Computed values

PBEsol gives Ta4CN (C2/m) (remark: without LO-TO splitting) a highest phonon wavenumber at q = 0 (without LO–TO splitting) of 680 cm-1.
WC gives InTa3 (P4/mmm, #123) (remark: without LO-TO splitting) a highest phonon wavenumber at q = 0 (without LO–TO splitting) of 182 cm-1.
vdW-DF-cx gives VO2(R) (remark: without LO-TO splitting) a highest phonon wavenumber at q = 0 (without LO–TO splitting) of 699 cm-1. In experiments on VO2 (low-temperature phase, P21/c), the highest zone-centre phonon is 710 cm⁻¹ (infrared-active, E perpendicular to a_m, infrared spectroscopy).
r2SCAN gives Bi2NbTa (Pmm2, #25) (+2% (010) biaxial strain, out-of-plane dimension fixed) (remark: without LO-TO splitting) a highest phonon wavenumber at q = 0 (without LO–TO splitting) of 190 cm-1.
optPBE-vdW predicts that InPtMg (F-43m, #216) (remark: without LO-TO splitting) has a highest phonon wavenumber at q = 0 (without LO–TO splitting) of 219 cm-1.
r2SCAN gives ScGa2AlN4 (Pmm2) (remark: without LO-TO splitting) a highest phonon wavenumber at q = 0 (without LO–TO splitting) of 732 cm-1.
PBEsol gives Sn2Pb2MgSe5 (R3m, #160) (cell parameters taken from MgCd2Sn2Se5) (remark: without LO-TO splitting) a highest phonon wavenumber at q = 0 (without LO–TO splitting) of 253 cm-1.
PBEsol gives VMoSi2 (P2/m, #10) (remark: without LO-TO splitting) a highest phonon wavenumber at q = 0 (without LO–TO splitting) of 419 cm-1.
r2SCAN gives Zr3Cd2O8 (C2/m, #12) (remark: without LO-TO splitting) a highest phonon wavenumber at q = 0 (without LO–TO splitting) of 658 cm-1.
r2SCAN gives GeS2 (I-42d, #122) (at 2 gigapascals) (remark: without LO-TO splitting) a highest phonon wavenumber at q = 0 (without LO–TO splitting) of 413 cm-1.
PBEsol gives InMoZr2 (P4/mmm, #123) (remark: without LO-TO splitting) a highest phonon wavenumber at q = 0 (without LO–TO splitting) of 222 cm-1.
r2SCAN predicts that PtNb7 (I4/mmm, #139) (cell parameters taken from V7Pt) (remark: without LO-TO splitting) has a highest phonon wavenumber at q = 0 (without LO–TO splitting) of 352 cm-1.